With vdW-DF2, we obtain for MeOH adsorbed on bare NiAl(110) (coverage 1.08 per nm², intact) a minimum O-Al distance between adsorbate O and surface Al of 2.09 Å.